Computed values

Crystal  Case  Theory  Remark  Result
AlCl3 adsorbed on β-Si3N4(0001) with 6.0 OH and 6.0 NH per nm²  coverage 0.67 per nm², intact  r²SCAN+rVV10  the surface is metastable, as it has a lower form; a bond of the surface opens  q_ads (Bader, net) 0.02 e; VL shift upon adsorption 0.46 eV
H interstitial near the nitrided SiO2/4H-SiC interface on the polar faces  in a-SiO2 at a distance of 1.2 Å from interface 2, where the 4H-SiC (000-1) C face meets nitrided SiO2, attached to 1 N when q = +1 and 1 C when q = -1  HSE06 hybrid DFT  one site in one model  total spin magnetic moment (q = -1) 0.00 Bohr magnetons; minimum bond length at the H atom (H–C bond), charge state -1 1.092 Å; q_IAO(H), charge state -1 0.20 e